First-principles data

r²SCAN+rVV10 predicts that monoclinic Ga2O3(100) on a GaAs(110) substrate (remark: this method missed its lab check) has a conduction band discontinuity ΔEc (positive if higher in Ga2O3) of 0.27 eV. As measured, the interface of Ga2O3 with GaAs has a conduction band offset of 0.9 eV (in size).